Computed values

Within r²SCAN, SrSc$_{4}$Zn$_{5}$ (P4/mmm, no. 123) is found to have a volume of 20.1 Å³ per atom. Within r2SCAN+rVV10, FrIn$_{3}$I$_{8}$ (P$\bar{3}$m1, no. 164) is found to have a volume of 57.4 Å³ per atom.